Calculated properties

HSE gives Mg4PdGa [I422] an E$_f$ of -0.41 eV per atom.
HSE gives PbNb$_2$O$_6$ (lead metaniobate) [C2/m, no. 12] (ε$_{biax}$ = +1.5% in the (001) plane) a calculated E$_g$ (direct) of 4.129 eV, an E$_{strained}$ − E$_{unstrained}$ of 4.144 meV per atom and an average of the two in-plane principal stresses (tension taken as positive) of 2.959 GPa.